Computed values

[DD-PBE0 on HSE06 geometries] AlN (aluminum nitride), Hf_Al-Ga_Al complex, charge 0, spin 1/2, about C1 symmetry, nucleus: Al with 4 N at 1.90 to 1.92 Å, 2.98 Å from the atom with the most spin: aluminum-27 nuclear quadrupole coupling eQV_zz/h = -1.81 MHz, N↑ − N↓ in the atom's Voronoi cell = 0.124 electrons